compound & system & method & remark & net Rh growth per cycle (200 °C) [atoms/nm²] & net Rh growth per cycle (300 °C) [atoms/nm²] \\
\hline
Rh thermal ALD process [RhCl(CO)2]2/H2O2 on Rh(111) & doses: 10 Pa for 2 s then 100 Pa for 10 s, with 5 s purges & a mean-field microkinetic model on RPBE//rev-vdW-DF2 (worse than guessing on published processes) & this model missed its lab check; the model has no sink for the precursor's carbon, so any that stays limits growth; unlimited, CVD-like growth from an endless supply of gas & 6.5 & 530 \\